Formula; Symmetry; System; Functional; Heat of formation [eV per atom]
Rb3NaCr2O8; P-3m1; -; DFT-r2SCAN; -2.14
Sc3SbTe2; C2/c; -; DFT-r2SCAN; -1.25
BiGaTeO6; P312; -; PBE0; -1.35
Na2Mg2Si5O13; C2/m; -; DFT-r2SCAN; -2.89
Zr2C; R-3m; -; vdW-DF-cx; -0.70
Tl2BaTe2; R-3m; -; r2SCAN+rVV10; -1.03
Sc2SnTe4; Pnma; -; r2SCAN+rVV10; -1.07
Y6UO12; R-3; -; DFT-HSE06; -3.70
Li2ZnSiSe4; I-4; -; r2SCAN+rVV10; -0.97
Rb2As3; Fmmm; -; DFT-HSE06; -0.45
Sr2Zn2As3; C2/m; -; DFT-r2SCAN; -0.95
NbV2O6; P1; -; r2SCAN+U; -2.64
RbIn3S5; P2/m; -; r2SCAN+rVV10; -0.97
Gd2NiP2; P63/mmc; -; DFT-r2SCAN; -1.47
M'-LuTaO4; P2/c; NSP calculation; r2SCANh; -3.55
Ag2CdSnSe2S2; C2; -; DFT-r2SCAN; -0.43